First-principles data

Crystal & System & Functional & Remark & Peak electron-impact total ionization cross section (TICS) [Å²] \\
\hline
gaseous SbHF2 & name: difluorohydridoantimony & binary-encounter-Bethe (BEB) theory on Hartree-Fock orbitals with an ωB97M-V threshold & this method missed its lab check & 5.77 \\